Crystal & Symmetry & Theory & Result \\
\hline
monoclinic Cl6PdRe & C2/m & r²SCAN+rVV10 & effective mass of electrons along the crystallographic c axis 0.79 mₑ; electron m* (∥ b) 8.8 mₑ \\
orthorhombic HoLiS4Zr & Imma & r2SCAN & electron effective mass along the a axis 0.33 mₑ; electron m* (∥ b) 0.68 mₑ; effective mass of electrons along the crystallographic c axis 1.2 mₑ \\
tetragonal GeRb & I41/acd & r2SCAN & conduction-band effective mass parallel to the ab plane 0.40 mₑ; effective mass of electrons along the crystallographic c axis 0.51 mₑ \\
Cs4V2O3S4 & Pnma & r²SCAN+rVV10 & electron m* (∥ b) 3.3 mₑ; electron effective mass along the a axis 15 mₑ \\
hexagonal BeH4KNa & P63 & r2SCAN & conduction-band effective mass parallel to the ab plane 0.96 mₑ; effective mass of electrons along the crystallographic c axis 1.1 mₑ \\
RbTlRhCl6 & P312 & r²SCAN+rVV10 & conduction-band effective mass parallel to the ab plane 36 mₑ \\
rhombohedral Nb2O15Sr4Ti3 & R-3m & r2SCAN & conduction-band effective mass parallel to the ab plane 0.61 mₑ; effective mass of electrons along the crystallographic c axis 0.64 mₑ \\
triclinic Cr4O13Si4 & P-1 & r²SCAN+U & electron effective mass along the a axis 2.6 mₑ \\